{"formula": "HgZn4STe4", "sg": "F222", "xc": "DFT (PBEsol)", "computed band gap Eg [eV]": 0.5}
{"formula": "(112̄0)-oriented CrFrSe₂ surface", "sg": "R3m", "case": "5.8 Å film", "xc": "DFT (PBEsol)", "computed band gap Eg [eV]": 0.0}
{"formula": "Nb4VMn5", "sg": "P4/mmm", "case": "(101) surface, 8.8 Å film", "xc": "hybrid DFT (HSE06)", "computed band gap Eg [eV]": 0.0}
{"formula": "(010)-oriented Mo₄V surface", "sg": "C2/m", "case": "8.7 Å film", "xc": "HSEsol+SOC", "computed band gap Eg [eV]": 0.0}
{"formula": "BaMg₂AsBi", "sg": "Cm", "xc": "GLLB-SC", "computed band gap Eg [eV]": 1.5}
{"formula": "Sn₂SiSe₂S₂", "sg": "Cm", "xc": "PBE0", "remark": "doubtful: the cells may differ in a second way, such as a distortion that only some of them made, so their differences needn't come from the stated change", "computed band gap Eg [eV]": 2.5}
{"formula": "Pt₃Ni₃CoFe", "sg": "C2/m", "xc": "HISS", "computed band gap Eg [eV]": 0.0}
{"formula": "W2S3Te", "sg": "Cm", "xc": "DFT-LDA", "computed band gap Eg [eV]": 0.8}
{"formula": "(001)-oriented NbTaGe surface", "sg": "Pnma", "case": "8.4 Å film", "xc": "r2SCAN+SOC", "computed band gap Eg [eV]": 0.0}
{"formula": "ZnMoZrHf", "sg": "F4̄3m", "xc": "r2SCAN+SOC", "computed band gap Eg [eV]": 0.0}
{"formula": "(100)-oriented LiRbBr₂ surface", "sg": "P4/nmm", "case": "10.0 Å film", "xc": "HISS", "computed band gap Eg [eV]": 5.9}
{"formula": "LaIr2SnSb", "sg": "P4/nmm", "case": "(100) surface, 8.8 Å film", "xc": "r2SCAN+SOC", "computed band gap Eg [eV]": 0.0}
{"formula": "Pb3Sn2SeTe4", "sg": "I4/mmm", "case": "(100) surface, 8.9 Å film", "xc": "DFT (r2SCAN)", "computed band gap Eg [eV]": 0.7}
{"formula": "ZnCdS₂", "sg": "P3m1", "xc": "HSEsol", "computed band gap Eg [eV]": 2.4}
{"formula": "(112̄0)-oriented potassium azide surface", "sg": "R3̄m", "case": "8.3 Å film", "xc": "hybrid DFT (HSE06)", "computed band gap Eg [eV]": 4.8}
{"formula": "AlInO₃", "sg": "R3c", "xc": "SOGGA", "computed band gap Eg [eV]": 2.5}
{"formula": "(001)-oriented Al₈Ir₂V surface", "sg": "Immm", "case": "16.6 Å film", "xc": "hybrid DFT (HSE06)", "computed band gap Eg [eV]": 0.0}
{"formula": "(100)-oriented Sc₂O surface", "sg": "I4₁/amd", "case": "10.9 Å film", "xc": "DFT (r2SCAN)", "computed band gap Eg [eV]": 0.0}
{"formula": "(010)-oriented Zn₂Ca₃Si₄ surface", "sg": "C2/m", "case": "6.1 Å film", "xc": "hybrid DFT (HSE06)", "computed band gap Eg [eV]": 0.0}
{"formula": "Ti₅Te", "sg": "Cmmm", "xc": "DFT (r2SCAN)", "computed band gap Eg [eV]": 0.0}
{"formula": "Sc2Te3", "sg": "P21/m", "case": "(010) surface, 6.1 Å film", "xc": "HSE12s", "computed band gap Eg [eV]": 1.4}
{"formula": "(112̄0)-oriented Sn₂ZnNi₄Y surface", "sg": "R3̄m", "case": "6.3 Å film", "xc": "GAM", "computed band gap Eg [eV]": 0.0}
{"formula": "MgPb4Se5", "sg": "C2/m", "case": "(100) surface, 6.1 Å film", "xc": "hybrid DFT (HSE06)", "computed band gap Eg [eV]": 1.6}
{"formula": "(110)-oriented NaCl-type plutonium monobismuthide surface", "case": "11.1 Å film", "xc": "PBEsol+SOC", "remark": "not the ground state", "computed band gap Eg [eV]": 0.0}
{"formula": "(100)-oriented Ga₂La₅ surface", "sg": "C2/c", "case": "8.0 Å film", "xc": "hybrid DFT (HSE06)", "computed band gap Eg [eV]": 0.0}
{"formula": "TiV2C2", "sg": "Immm", "case": "(010) surface, 4.0 Å film", "xc": "MS-PBEl", "computed band gap Eg [eV]": 0.0}
{"formula": "CaGe₂As₂", "sg": "R3̄m", "case": "nanosheet, 2 layers", "xc": "DFT-LDA", "remark": "doubtful: the gap is so narrow that the bands may be crossed or inverted", "computed band gap Eg [eV]": 0.1}
{"formula": "(100)-oriented MgLiBN₂ surface", "sg": "I4̄m2", "case": "3.8 Å film", "xc": "DFT (r2SCAN)", "computed band gap Eg [eV]": 3.0}
{"formula": "CdSb₂", "sg": "P3̄m1", "xc": "sX-LDA", "computed band gap Eg [eV]": 0.0}
{"formula": "ZrRuIn", "sg": "Cmcm", "case": "(001) surface, 11.0 Å film", "xc": "hybrid DFT (HSE06)", "computed band gap Eg [eV]": 0.0}
{"formula": "silver metavanadate", "sg": "Im3̄", "xc": "hybrid DFT (HSE06)", "computed band gap Eg [eV]": 0.0}
{"formula": "V₂CdCaO₇", "sg": "C2", "xc": "DD-r2SCANH", "computed band gap Eg [eV]": 5.8}